First-principles data

The etch step H(g) → H (on the site's neighbour Ge), with the surface's Ge-Ge parted (the first reaction of H• near the Ge-Ge back bond of (*Ge)(*Si)(*SiF)GeF) on Si0.5Ge0.5(100)-2×1 with one F saturating the dangling bond of each dimer atom (near the site: one Ge that starts bonded to Si at 2.37, Ge at 2.43, Ge at 2.45 and Ge at 2.45 Å, 1.22 nm² cell) was studied in r2SCAN+rVV10 (remark: one random arrangement of the alloy), where its Δμ_⊥ per cell (initial surface → adsorbed products, outward positive) equals -0.03 e Å. Within r2SCAN+rVV10, the etch step (*Si)2(*SiH)SiBr + HBr(g) → (*Si)(*SiH)SiBr2 + *SiH (HBr breaking the Si-Si back bond) on Si(100)-2×1 with the dangling bond of every dimer atom saturated by one H (1.18 nm² cell) is found to have a shift in the out-of-plane dipole per cell relative to the pre-step surface (positive toward vacuum, after reaction and loss of any volatile product) of -0.11 e Å.